PbBi (space group Pm-3m)
functional: TPSS
remark: doubtful: it includes the strain energy of another functional's geometry
formation energy from the elements: 0.0 eV per atom

orthorhombic Ni2Ge
functional: PBEsol
DOS near EF (about ±0.4 eV): 0.489 states/eV per atom